Compound & Symmetry & Functional & Result \\
\hline
Al$_{4}$C$_{2}$SeS (100) & No. 82 & r2SCAN & surface energy σ 1.9 J/m² \\
In$_{2}$SbP & No. 160 & r2SCAN & r2SCAN BTE mean free path Λ$_{50}$ at 50% thermal conductivity accumulation at room temperature 183.4 nm; four-phonon scattering fraction for heat-carrying modes at room temperature from the Boltzmann transport equation with r2SCAN 17.7 %; r2SCAN gain in phonon thermal conductivity at room temperature with all elements monoisotopic 0.47 % \\
Mg3PtCu2 & P-3m1 & r2SCAN & ρ$_{calc}$ 7.15 g/cm3; decomposition energy (negative if stable) 61 meV per atom; cohesive energy (E$_{coh}$) 3.47 eV atom⁻¹; density of states at the Fermi energy 0.31 per eV per atom \\
CuTi$_{2}$O$_{2}$(PO$_{4}$)$_{2}$ & No. 14 & r2SCAN+U & ΔH$_{f}$ -2.6 eV atom⁻¹ \\